## bare Mo(110), reaction MoCl5 → MoCl4* + Cl* at a full inhibitor layer of (dimethylamino)dimethyl(3,3,3-trifluoropropyl)silane (bound by SiMe2(C2H4CF3)(NMe2) → SiC7H15NF3* + ½ H2; 2.0 per nm²), less one molecule per cell,, 1.54 nm² cell, gas at 10 Pa
transition-state theory on rev-vdW-DF2//r2SCAN+rVV10 results
remark: not checked against measurements; an upper limit; with estimated vibrations
log10 of the reaction probability at 400 °C: 0.0

## O-precovered W(110) (θ = 0.5 ML, threefold hollows, 2×1 structure), reaction Ru(tmm)(CO)3 → C7H5O3Ru* + H* (by C-H scission, on the surface's metal atoms; Ru(tmm)(CO)3 = tricarbonyl(trimethylenemethane)ruthenium), 1.13 nm² cell
optB88-vdW//r2SCAN+rVV10 results
remark: r2SCAN+rVV10 missed its lab check on barriers; a structure isn't fully relaxed; the saddle may be that of another motion
transition-state energy relative to the separated reactants: 0.09 eV

## OH- and H-passivated Si(100)-(2×1) with one of each on every dimer and the OH groups lined up on a single side of the row, reaction Si-H* + RuCp2 → Si-Ru(C5H5)* + CpH (with further changes of bonds; RuCp2 = bis(cyclopentadienyl)ruthenium), 1.18 nm² cell
HSE06-D3(BJ)//r2SCAN+rVV10 with a ωB97M-V cluster correction results
remark: not checked against measurements; other bonds change too
overall energy change of reaction from isolated reactants to isolated products: 1.01 eV

## clean Ru(0001) surface, reaction Ru(tmm)(CO)3 → C7H5O3Ru* + H* (by C-H scission; Ru(tmm)(CO)3 = tricarbonyl(trimethylenemethane)ruthenium) at a full inhibitor layer of butylsilane (bound by SiH3(nBu) → SiC4H10* + H2; 6.3 per nm²), 1.57 nm² cell, gas at 10 Pa
transition-state theory on r2SCAN+rVV10 results
remark: not checked against measurements; a surface atom is drawn up, over an unknown barrier; from a constrained structure, not a true saddle; the final products' energy is unknown; the reference layer relaxed to a lower form; with estimated vibrations
log10 of the net turnover frequency in s⁻¹ at 150 °C, neglecting competing reactions: -97.7
log10 of the net turnover frequency in s⁻¹ at 250 °C, neglecting competing reactions: -79.2
log10 of the net turnover frequency in s⁻¹ at 350 °C, neglecting competing reactions: -66.7

## bare cubic TaN(100), distorted, reaction Si(nPr)(OMe)3 → C6H15O3Si* + H* (by C-H scission, on the surface's metal atoms; Si(nPr)(OMe)3 = trimethoxy(propyl)silane), 1.54 nm² cell, gas at 10 Pa
transition-state theory on optB88-vdW//r2SCAN+rVV10 results
remark: r2SCAN+rVV10 missed its lab check on sticking probabilities; a structure isn't fully relaxed; its electronic state is in doubt; the ideal slab's distortion is peculiar to this cell
Arrhenius activation energy at 250 °C, relative to the adsorbed state: 1.22 eV
log10 of the rate constant from the adsorbed state in s⁻¹ at 250 °C: -0.1
log10 of the rate constant of the reverse reaction in s⁻¹ at 250 °C: -1.1
log10 of the reaction probability at 250 °C: 0.0

## amorphous HfO2 with 6.7 OH per nm², HfCl4 adsorbed on a full inhibitor layer of FC6H4NH2 (bound by FC6H4NH2 + OH* → C6H5NF* + H2O; 3.3 per nm²), less one molecule per cell,, 1.19 nm² cell
ωB97M-V//r2SCAN+rVV10 results
remark: not checked against measurements; includes a rearrangement of the surface; one patch of a glass that a learned potential made
E_ads of the molecule (negative = bound): -3.03 eV

## OH-terminated a-MoO3 (4.1 OH/nm²) as a model for molybdenum native oxide, reaction O-H* + Ru(EtCp)2 → O-Ru(EtCp)* + EtCpH (Ru(EtCp)2 = bis(ethylcyclopentadienyl)ruthenium) at a full inhibitor layer of pyridine (bound by pyridine → C5H4N* + H*; 2.0 per nm²), less one molecule per cell,, 1.46 nm² cell
rev-vdW-DF2//r2SCAN+rVV10 results
remark: not checked against measurements; a structure isn't fully relaxed; one patch of a glass that a learned potential made
E(adsorbed products) − E(separated reactants): 0.10 eV

## bare Co(0001), reaction C4H10O3P* + H2O → BuPO3H2 + OH* at a full inhibitor layer of butylphosphonic acid (bound by BuPO3H2 → PC4H10O3* + ½ H2; 5.4 per nm²), 1.47 nm² cell, gas at 10 Pa
transition-state theory on rev-vdW-DF2//r2SCAN+rVV10 results
remark: r2SCAN+rVV10 missed its lab check on layers' densities and losses; a lower path may exist; a structure isn't fully relaxed; the loss may only thin the layer
log10 of the net turnover frequency in s⁻¹ at 150 °C, neglecting competing reactions: -10.5
log10 of the net turnover frequency in s⁻¹ at 250 °C, neglecting competing reactions: -8.5
log10 of the net turnover frequency in s⁻¹ at 350 °C, neglecting competing reactions: -7.0
log10 of the net turnover frequency in s⁻¹ at 450 °C, neglecting competing reactions: -6.0

## amorphous SiO2 with 4.1 OH/nm², H2O adsorbed on a full inhibitor layer of butanoic acid (bound by nPrCOOH + OH* → C4H7O2* + H2O; 3.4 per nm²), 1.45 nm² cell
r2SCAN+rVV10 results
remark: one patch of a glass that a learned potential made; the slab has a lower form
supercell dipole moment change due to adsorption, positive when the positive end points to the vacuum: -0.01 e Å
ZPE correction to the adsorption energy: 0.10 eV
entropy of adsorption in the harmonic approximation at 250 °C and 1 bar: -144 J/(mol K)

## amorphous Al2O3 (7.2 OH/nm²) after O-H* + RuCp2 → O-Ru(C5H5)* + CpH, reaction Ru(C5H5)* + H2 → RuH* + CpH, 1.11 nm² cell, gas at 10 Pa
transition-state theory on rev-vdW-DF2//r2SCAN+rVV10 results
remark: not checked against measurements; a bond of the adsorbed molecule is much longer than in the gas; a lower path may exist; one patch of a glass that a learned potential made; the product can fall back, so it assumes a further step that takes 1 s; the slab has a lower form; with estimated vibrations
log10 of the net turnover frequency in s⁻¹ at 150 °C, neglecting competing reactions: -15.4
log10 of the net turnover frequency in s⁻¹ at 250 °C, neglecting competing reactions: -14.6
log10 of the net turnover frequency in s⁻¹ at 350 °C, neglecting competing reactions: -14.2
log10 of the net turnover frequency in s⁻¹ at 450 °C, neglecting competing reactions: -13.8

## amorphous Si3N4 with 4.3 × 10¹⁴ F/cm² and 4.3 × 10¹⁴ NH/cm², reaction Hf(MeCp)2Me(OMe) → Hf(MeCp)2(OMe)* + Me* (opening one of the surface's Si-N bonds; Hf(MeCp)2Me(OMe) = methoxo(methyl)bis(methylcyclopentadienyl)hafnium), 1.16 nm² cell, gas at 10 Pa
transition-state theory on r2SCAN+rVV10 results
remark: this method missed its lab check on sticking probabilities; its edge-sharing tetrahedra may be unusually reactive; one patch of a glass that a learned potential made; the product can fall back, so it assumes a further step that takes 1 s; the saddle may be that of another motion; the slab has a lower form; with estimated vibrations
log10 of the net turnover frequency in s⁻¹ at 150 °C, neglecting competing reactions: -8.4
log10 of the net turnover frequency in s⁻¹ at 250 °C, neglecting competing reactions: -7.7
log10 of the net turnover frequency in s⁻¹ at 350 °C, neglecting competing reactions: -8.1
log10 of the net turnover frequency in s⁻¹ at 450 °C, neglecting competing reactions: -9.4

## bare WC(0001), ending in W, reaction Ru(tmm)(CO)3 → Ru(tmm)(CO)2* + CO* (Ru(tmm)(CO)3 = tricarbonyl(trimethylenemethane)ruthenium), 0.88 nm² cell
RPBE//r2SCAN+rVV10 results
remark: r2SCAN+rVV10 missed its lab check on barriers; a lower path may exist; the adsorbed molecule has a nearly broken bond
activation energy from the adsorbed state: 0.31 eV

## amorphous Ta2O5 with 4.7 OH per nm², carrying the product of O-H* + Ru(EtCp)(NC4H4) → O-Ru(EtCp)* + pyrrole, reaction Ru(EtCp)* + H2 → RuH(EtCp)* + H* (with that H on an atom that held the fragment), 1.27 nm² cell
r2SCAN+rVV10 results
remark: not checked against measurements; one patch of a glass that a learned potential made; the slab has a lower form
activation energy from the adsorbed state: 1.32 eV
transition-state energy relative to the separated reactants: 0.92 eV
E(adsorbed products) − E(separated reactants): 0.43 eV

## bare TiN(100), reaction Ru(tmm)(CO)3 → Ru(tmm)(CO)2* + CO* (Ru(tmm)(CO)3 = tricarbonyl(trimethylenemethane)ruthenium) at a full inhibitor layer of CF3C2H4SH (bound by CF3C2H4SH → C3H4SF3* + ½ H2; 5.6 per nm²), 1.78 nm² cell, gas at 10 Pa
transition-state theory on optB88-vdW//r2SCAN+rVV10 results
remark: not checked against measurements; from a constrained structure, not a true saddle; the final products' energy is unknown; with estimated vibrations
log10 of the net turnover frequency in s⁻¹ at 150 °C, neglecting competing reactions: -101.4
log10 of the net turnover frequency in s⁻¹ at 250 °C, neglecting competing reactions: -82.5
log10 of the net turnover frequency in s⁻¹ at 350 °C, neglecting competing reactions: -69.6

## clean Pt(111) surface, reaction Ru(tmm)(CO)3 → Ru(tmm)(CO)2* + CO* (Ru(tmm)(CO)3 = tricarbonyl(trimethylenemethane)ruthenium) at a full inhibitor layer of acetic acid (bound by AcOH → C2H3O2* + ½ H2; 7.2 per nm²), less one molecule per cell,, 1.67 nm² cell
r2SCAN+rVV10 results
remark: not checked against measurements; a higher saddle may lie on the way; a surface atom is drawn up, over an unknown barrier; from a constrained structure, not a true saddle; includes a rearrangement of the surface; the inhibitors move aside, over an unknown barrier; the top is only an upper limit; the top may be a constrained point on the way into the layer
transition-state energy relative to the separated reactants: 2.25 eV
transition-state destabilization by the inhibitor (positive if raised), inhibited minus uninhibited surface at their respective best sites: 5.95 eV

## amorphous WO3 with 4.1 OH per nm² (a model of tungsten's native oxide), reaction Ru(tmm)(CO)3 → Ru(tmm)(CO)2* + CO (Ru(tmm)(CO)3 = tricarbonyl(trimethylenemethane)ruthenium) at a full inhibitor layer of 3-hexyne (bound by hexyne + H* → C6H11*; 2.7 per nm²), 1.46 nm² cell, gas at 10 Pa
transition-state theory on optB88-vdW//r2SCAN+rVV10 results
remark: not checked against measurements; from a constrained structure, not a true saddle; one patch of a glass that a learned potential made; with estimated vibrations
log10 of the net turnover frequency in s⁻¹ at 150 °C, neglecting competing reactions: -17.1
log10 of the net turnover frequency in s⁻¹ at 250 °C, neglecting competing reactions: -14.0
log10 of the net turnover frequency in s⁻¹ at 350 °C, neglecting competing reactions: -11.8

## AlN(0001), with NH2 on three in four of the top Al atoms and NH3 on the rest, carrying the product of RuCpEt(CO)2 → Ru(C5H5)Et(CO)* + CO, reaction Ru(C5H5)Et(CO)* + H2 → Ru(C5H5)Et(CO)(H2) (which leaves the surface, with the co-reactant's H-H bond parted), 1.00 nm² cell, gas at 10 Pa
transition-state theory on optB88-vdW//r2SCAN+rVV10 results
remark: not checked against measurements; the polar slab has an unscreened field; the precursor's own reaction is doubtful
log10 of the rate constant from the adsorbed state in s⁻¹ at 250 °C: 5.9

## Ge(100)-(2×1), with one H on each dimer atom, reaction HfCl4 → HfCl3* + Cl*, 1.28 nm² cell
r2SCAN+rVV10 results
remark: this method missed its lab check on barriers
activation energy from the adsorbed state: 1.69 eV
transition-state energy relative to the separated reactants: 1.14 eV

## clean Rh(111) surface, reaction [C4H9S]* + MoO2Cl2 → Cl* + [C4H9S]MoO2Cl at a full inhibitor layer of butanethiol (bound by BuSH → C4H9S* + ½ H2; 7.0 per nm²), less one molecule per cell,, 0.99 nm² cell, gas at 10 Pa
transition-state theory on optB88-vdW//r2SCAN+rVV10 results
remark: not checked against measurements; from a constrained structure, not a true saddle; its electronic state is in doubt; r2SCAN+rVV10's magnetism here may be an artefact; the reference layer relaxed to a lower form; the top may be a constrained point on the way into the layer; with estimated vibrations
Arrhenius activation energy at 400 °C, relative to the adsorbed state: 1.93 eV
log10 of the rate constant from the adsorbed state in s⁻¹ at 400 °C: -1.9
log10 of the rate constant of the reverse reaction in s⁻¹ at 400 °C: 11.9
log10 of the reaction probability at 400 °C: -13.3

## hydroxylated (0001) face of hexagonal wurtzite ZnO with OH in bridging positions at 5.6 groups per nm², reaction HfCp(NMe2)3 → Hf(C5H5)(NMe2)2* + NMe2* (HfCp(NMe2)3 = (cyclopentadienyl)tris(dimethylamido)hafnium), 1.08 nm² cell, gas at 10 Pa
transition-state theory on optB88-vdW//r2SCAN+rVV10 results
remark: r2SCAN+rVV10 missed its lab check on sticking probabilities; a lower, reacted state exists; includes a rearrangement of the surface; the adsorbed molecule has a nearly broken bond; the polar slab has an unscreened field; the product can fall back, so it assumes a further step that takes 1 s; the saddle may be that of another motion; with estimated vibrations
log10 of the net turnover frequency in s⁻¹ at 150 °C, neglecting competing reactions: 1.7
log10 of the net turnover frequency in s⁻¹ at 250 °C, neglecting competing reactions: 1.2
log10 of the net turnover frequency in s⁻¹ at 350 °C, neglecting competing reactions: -0.9
log10 of the net turnover frequency in s⁻¹ at 450 °C, neglecting competing reactions: -3.5

## clean Cu(100) surface, HfCl4 adsorbed on a full inhibitor layer of (dimethylamino)trimethylsilane (bound by SiMe3(NMe2) → SiC5H14N* + ½ H2; 2.0 per nm²), 1.01 nm² cell
transition-state theory on optB88-vdW//r2SCAN+rVV10 results
remark: not checked against measurements; it binds more strongly between the inhibitors; rates may be too high at low temperature; with estimated vibrations
log10 of the first-order rate constant for molecular desorption in s⁻¹ at 250 °C: 7.7
log10 of the first-order rate constant for molecular desorption in s⁻¹ at 350 °C: 9.1

## bare TiC(100) slab, reaction RuO4 → RuO3* + O*, 1.21 nm² cell
r2SCAN+rVV10 results
remark: a structure isn't fully relaxed
Ru–O separation at the saddle point for the bond that breaks: 2.07 Å
lower limit of the transition-state imaginary frequency: 467 cm-1
ΔE_ZPE of the transition state with respect to the isolated reactants: -0.01 eV

## Cu2O(100) with 5.6 bridging OH per nm² (a model of copper's native oxide), carrying the product of O-H* + Ru(EtCp)(dmpd) → O-Ru(EtCp)* + Hdmpd, reaction Ru(EtCp)* + H2 → RuH(EtCp)* + H* (with that H on an atom that held the fragment), 1.43 nm² cell, gas at 10 Pa
transition-state theory on rev-vdW-DF2//r2SCAN+rVV10 results
remark: not checked against measurements; the precursor's own reaction is doubtful
Arrhenius activation energy at 250 °C, relative to the adsorbed state: 0.97 eV
log10 of the rate constant from the adsorbed state in s⁻¹ at 250 °C: 1.6
log10 of the rate constant of the reverse reaction in s⁻¹ at 250 °C: 4.9
log10 of the one-way (forward) rate per site in s⁻¹ at 250 °C, with no reverse reaction: -6.3

## hexagonal-phase La2O3(0001) hydroxylated to 10.0 OH groups/nm², HfCl4 adsorbed on a full inhibitor layer of aniline (bound by aniline + OH* → C6H6N* + H2O; 3.3 per nm²), 1.20 nm² cell
transition-state theory on optB88-vdW//r2SCAN+rVV10 results
remark: not checked against measurements; the slab has a lower form; the surface has many forms, and lower ones may exist; with estimated vibrations
molecular desorption activation energy from the local Arrhenius slope at 250 °C: 0.71 eV
log10 of the first-order rate constant for molecular desorption in s⁻¹ at 150 °C: 10.8
log10 of the first-order rate constant for molecular desorption in s⁻¹ at 250 °C: 12.4

## disordered RuO2 layer on Ru(0001), with 3.8 OH per nm² (a model of ruthenium's native oxide), reaction AlMe3 → AlMe2* + Me* (AlMe3 = trimethylaluminium), 1.57 nm² cell, gas at 10 Pa
transition-state theory on rev-vdW-DF2//r2SCAN+rVV10 results
remark: this method missed its lab check on sticking probabilities; a lower, reacted state exists; includes a change of the surface's moments; includes a rearrangement of the surface; its electronic state is in doubt; no saddle was found; one patch of a glass that a learned potential made; the product can fall back, so it assumes a further step that takes 1 s
log10 of the net turnover frequency in s⁻¹ at 150 °C, neglecting competing reactions: 4.5
log10 of the net turnover frequency in s⁻¹ at 250 °C, neglecting competing reactions: 3.7
log10 of the net turnover frequency in s⁻¹ at 350 °C, neglecting competing reactions: 0.7
log10 of the net turnover frequency in s⁻¹ at 450 °C, neglecting competing reactions: -1.5